First-principles data

At the r²SCAN level, BaIr2GaB (barium iridium gallium boride) in I4mm shows a mean atomic volume of 20.0 Å³ per atom.

At the r²SCAN+rVV10 level, Ra2MnAs2 (radium manganese arsenide) in Ibam shows an electron band mass of 0.46 m₀.

At the r²SCAN level, YHfAu6 in Pmm2 shows a resistivity × MFP, worst axis of 21.0 ×10⁻¹⁶ Ω m².

At the r²SCAN level, La2RhIrGa4 intermetallic in Amm2 shows an average volume of lanthanum atoms by Bader partitioning of 22.1 Å^3, an average volume of rhodium atoms by Bader partitioning of 21.3 Å^3, an average volume of iridium atoms by Bader partitioning of 24.0 Å^3 and an average volume of gallium atoms by Bader partitioning of 18.1 Å^3.

At the r²SCAN level, La4Ru2Cu intermetallic in Cm shows an average volume of lanthanum atoms by Bader partitioning of 27.1 Å^3, an average volume of ruthenium atoms by Bader partitioning of 28.1 Å^3 and an average volume of copper atoms by Bader partitioning of 26.5 Å^3.

At the r²SCAN level, Ti5MoIr4 in P4/mmm shows a distance between the nearest titanium and iridium atoms of 2.65 Å and a distance between the nearest titanium and molybdenum atoms of 2.68 Å.

According to r²SCAN, Ba4Au2O (barium gold oxide) in P2_1/m (remark: elastically unstable) has a D_calc of 6.04 g/cm3.

At the r²SCAN+rVV10 level, Ag2PbSeS in I4cm shows an electric field gradient V_zz at Ag of 14.2 ×10²¹ V/m², an asymmetry parameter of the electric field gradient at Ag of 0.19, an electric field gradient V_zz at Pb of -12.4 ×10²¹ V/m², an asymmetry parameter of the electric field gradient at Pb of 0.00, an electric field gradient V_zz at Se of -6.90 ×10²¹ V/m² and an asymmetry parameter of the electric field gradient at Se of 0.48.

According to r²SCAN, Au2BiAs in R-3m has a ΔH_f of 0.08 eV atom⁻¹.

At the r²SCAN+rVV10 level, Sr3Ce2UP6 (strontium cerium uranium phosphide) in C2/m shows a plasma energy of 0.17 eV, an rms Fermi velocity ⟨v_F²⟩^(1/2) of 0.15 ×10⁵ m/s, a ρλ of 262 ×10⁻¹⁶ Ω m², a lowest free-carrier plasma energy of 0.04 eV, a max. plasma freq. of 0.22 eV and a ρ × λ (best axis) of 169 ×10⁻¹⁶ Ω m².

At the r²SCAN level, NbFe6P4 (niobium iron phosphide) in P-6m2 shows a Fermi-level density of states of 0.25 per eV per atom.

At the r²SCAN level, Y2CoGe4 (yttrium cobalt germanide) in Amm2 shows a ΔH_f of -0.65 eV atom⁻¹.

At the r²SCAN level, PtAu2 in P-3m1 shows a CIELAB lightness L* of 84, a CIELAB red-green coordinate a* of 1, a yellowness (b*) of 6 and a CIELAB chroma C* of 6.

According to r²SCAN+rVV10 shifted to the HSE06 gap, C16H16ClNO3 in P2_1 has a direct absorption edge (α = 1 μm⁻¹) of 3.37 eV, a calculated excess of the optical onset over the energy gap of 0.01 eV, a direct absorption edge (α = 10 μm⁻¹) of 3.37 eV, an absorption coefficient at 589 nm from direct transitions of 0.00 per μm and a η_max of an ideal 0.5 μm thick solar cell (direct transitions only) of 1.8 %.

At the r²SCAN level, BaPbBr2F2 in P4mm shows a distance between the nearest lead and fluorine atoms of 2.59 Å, a distance between the nearest barium and fluorine atoms of 2.64 Å, a distance between the nearest lead and bromine atoms of 3.28 Å and a distance between the nearest barium and bromine atoms of 3.34 Å.

According to HSE, Rh3TlSnS2 (rhodium thallium tin sulfide) in R-3m has a calculated smallest direct gap of 0.38 eV, a calculated fundamental gap including spin–orbit effects of 0.10 eV and a calculated smallest same-k valence-to-conduction gap with SOC of 0.21 eV.